orthorhombic ordered Cd0.25Hg0.75Te (space group Amm2, No. 38) (+1.8% shear strain between [001] and [100]) was studied in DFT (r2SCAN), where its lowest Γ-point phonon frequency excluding acoustic modes (imaginary reported as negative) equals 16.44 cm^-1.

rhombohedral Cd3Zn2STe4 (space group R3m, No. 160) was studied in DFT (PBEsol), where its lowest Γ-point phonon frequency excluding acoustic modes (imaginary reported as negative) equals 22.30 cm^-1, its κl,avg (300 K) equals 3.665 W m-1 K-1, its κph(300 K) perpendicular to the c axis equals 4.137 W m-1 K-1 and its average lattice thermal conductivity of the isotopically pure crystal at 300 K equals 3.725 W m-1 K-1.

tetragonal Zr3Cu2 (space group I4/mmm, No. 139) was studied in PET-OMat-S (machine-learned potential), where its lowest Γ-point phonon frequency excluding acoustic modes (imaginary reported as negative) equals 107.4 cm^-1.

Within WC, tetragonal CsInSe2 (space group I-4m2, No. 119) (on the lattice of CsInTe2) is found to have a lowest Γ-point phonon frequency excluding acoustic modes (imaginary reported as negative) of 28.88 cm^-1.

rhombohedral tin antimonide (space group R3m, No. 160) (on the lattice of BiSb) was studied in DFT (PBEsol), where its lowest Γ-point phonon frequency excluding acoustic modes (imaginary reported as negative) equals 52.31 cm^-1.

4H-germanium (-2.4% uniaxial strain along [11-20]) was studied in PET-OMat-S (machine-learned potential), where its lowest Γ-point phonon frequency excluding acoustic modes (imaginary reported as negative) equals 45.91 cm^-1.

Within DFT (r2SCAN), tetragonal ZrNi2Si2 (space group I4/mmm, No. 139) is found to have a lowest Γ-point phonon frequency excluding acoustic modes (imaginary reported as negative) of 168.7 cm^-1.

ZnSbP (space group P3m1) was studied in rVV10, where its lowest Γ-point phonon frequency excluding acoustic modes (imaginary reported as negative) equals 68.27 cm^-1.

monoclinic BaSrPtBr (space group P21/m, No. 11) (on the lattice of BaSrPtI) was studied in hybrid DFT (HSE06), where its lowest Γ-point phonon frequency excluding acoustic modes (imaginary reported as negative) equals 22.92 cm^-1.

Within DFT (PBEsol), cubic YPdAs (space group F-43m, No. 216) (on the lattice of YPdSb) is found to have a lowest Γ-point phonon frequency excluding acoustic modes (imaginary reported as negative) of 115.0 cm^-1.

Within PET-MAD-S 1.6+D3(BJ) (machine-learned potential), CdHg2Zn3Te6 (space group P3m1) is found to have a lowest Γ-point phonon frequency excluding acoustic modes (imaginary reported as negative) of 18.35 cm^-1, a κl,avg (300 K) of 1.626 W m-1 K-1, a κph(300 K) perpendicular to the c axis of 2.003 W m-1 K-1, a κL,c(300 K) of 0.872 W m-1 K-1 and an average lattice thermal conductivity of the isotopically pure crystal at 300 K of 1.666 W m-1 K-1.

Within rVV10, orthorhombic PtNO2F6 (space group Cmmm, No. 65) (at 1.5 GPa) is found to have a lowest Γ-point phonon frequency excluding acoustic modes (imaginary reported as negative) of -34.12 cm^-1.

orthorhombic Ba2Pd2SiGe5 (space group Amm2, No. 38) (+3.6% shear strain between [010] and [100]) was studied in DFT (PBEsol), where its lowest Γ-point phonon frequency excluding acoustic modes (imaginary reported as negative) equals 82.82 cm^-1.

Within HSE06+D3(BJ), black phosphorus (+1.5% shear strain between [100] and [001]) is found to have a lowest Γ-point phonon frequency excluding acoustic modes (imaginary reported as negative) of 71.04 cm^-1.

Within DFT (PBEsol), rhombohedral Sb3Te2 (space group R-3m, No. 166) is found to have a lowest Γ-point phonon frequency excluding acoustic modes (imaginary reported as negative) of 50.09 cm^-1.

monoclinic KInSTe (space group Cc, No. 9) was studied in DFT (PBEsol), where its lowest Γ-point phonon frequency excluding acoustic modes (imaginary reported as negative) equals 35.46 cm^-1, its ε∞ (isotropic average) equals 5.580 and its static refractive index n(0) averaged over directions equals 2.362.